Calculated properties

## Ga3AlN4 [R3m, no. 160], -1.6% strain applied along the [11-20] axis
hybrid DFT (HSE06) results
mean transverse strain ε_trans: 0.387 %

## Ta3ZrW2 [P4/mmm], +3% uniaxial strain along [001]
DFT (r2SCAN) results
mean transverse strain ε_trans: -0.859 %

## 3R-molybdenum diselenide [R3m, no. 160], -1.6% strain applied along the [0001] axis
r2SCAN+D3(BJ) results
mean transverse strain ε_trans: 0.111 %

## tin carbide [P42/mnm, no. 136], +0.5% strain applied along the [001] axis
DFT (r2SCAN) results
mean transverse strain ε_trans: -0.120 %

## zinc silicon nitride [R-3m, no. 166], +2.4% strain applied along the [0001] axis
DFT (PBEsol) results
mean transverse strain ε_trans: -0.322 %

## InAl2N3 [P-3m1], -0.8% uniaxial strain along [11-20]
DFT (r2SCAN) results
mean transverse strain ε_trans: 0.181 %

## barium orthovanadate [R-3m, no. 166], +1.5% strain applied along the [1-100] axis
DFT (r2SCAN) results
mean transverse strain ε_trans: -0.420 %

## Ga2Se2Te [I41md, no. 109], -0.5% strain applied along the [001] axis
DFT (r2SCAN) results
mean transverse strain ε_trans: 0.081 %